Computed values

With transition-state theory on ωB97M-V//r2SCAN+rVV10, we obtain for the reaction CH3* + H* → CH4(g) (recombinative desorption) at two bonded surface atoms (In-CH3 and As-H) on otherwise bare GaAs(110) (A = 1.35 nm² per surface cell) (remark: r2SCAN+rVV10 missed its lab check on barriers; a higher saddle may lie on the way) a log10 k (k in s⁻¹) at 400 °C of -0.6, a log10 k (k in s⁻¹) at 550 °C of 1.9 and a log10 k (k in s⁻¹) at 700 °C of 3.6.

With transition-state theory on RPBE//r2SCAN+rVV10, we obtain for the etch step *Ti + *I → TiI(g) (the Ti is an adatom, and takes I from the terrace) on Ti(0001) with 0.8×10¹⁴ I/cm² on its terrace (surface area of 1.19 nm² per cell) (remark: not checked against measurements; its electronic state is in doubt; r2SCAN+rVV10's magnetism here may be an artefact; the products lie above the transition state) a log10 k for crossing the barrier at 25 °C (k in s⁻¹) of 11.2, a log10 k for crossing the barrier at 250 °C (k in s⁻¹) of 11.6 and a log10 k for crossing the barrier at 600 °C (k in s⁻¹) of 11.8.